Simulation summary

- W-decorated Σ13(510)/[001] STGB in bcc-Mo, Mo-site substitution, solute areal density 3.95 nm⁻²: LAK + Landauer transport (remark: the same calculation in r2SCAN missed its lab check on pure metals' clean boundaries; the solute hardly binds there; the solute's site lies off the boundary plane; may not be converged) increase in resistance-area product over the clean boundary 0.027 fΩ m², areal resistance 0.651 fΩ m², mean electron reflection probability 43.8 %, ballistic Landauer conductance per unit area 0.6720 ×10¹⁵ S/m²
- interstitial O impurity at an asymmetric Σ27 grain boundary in fcc Cu, (1 4̄ 1)/(1̄1 4̄ 5), misorientation 35.4°, 91 sites prescreened with a machine-learned potential, this one at rank 65 from the most stable, 1.23 solute atoms per square nanometre: LAK + Landauer transport (remark: the same calculation in r2SCAN missed its lab check on pure metals' clean boundaries) increase in resistance-area product over the clean boundary 0.145 fΩ m², areal resistance 0.316 fΩ m², mean electron reflection probability 26.3 %, ballistic Landauer conductance per unit area 0.8318 ×10¹⁵ S/m²
- Ta at the (11-21)[1-100] symmetric tilt grain boundary in hcp Ru, substituting for Ru, 2.39 solute atoms per nm²: r2SCAN + Landauer transport (remark: this method missed its lab check on pure metals' clean boundaries; may not be converged) increase in resistance-area product over the clean boundary 0.101 fΩ m², areal resistance 0.497 fΩ m², mean electron reflection probability 43.8 %, ballistic Landauer conductance per unit area 0.8810 ×10¹⁵ S/m²